Calculated properties

r²SCAN gives ErPtAs in P63/mmc (remark: metallic, and in good metals electrons carry most of the heat) a bulk-to-shear modulus ratio of 2.62, a vl of 3.94 km s⁻¹, a shear-wave speed cs of 1.98 km s⁻¹, an average sound velocity of 2.22 km s⁻¹, a Debye temperature θD of 245 K and a glass limit of κ_lat of 0.60 W/m·K.
r²SCAN+rVV10 gives Al₂GaBiS₆ in No. 15 a bulk-to-shear modulus ratio of 1.74, a vl of 3.16 km s⁻¹, a shear-wave speed cs of 1.80 km s⁻¹, an average sound velocity of 2.01 km s⁻¹, a Debye temperature θD of 206 K and a glass limit of κ_lat of 0.45 W/m·K.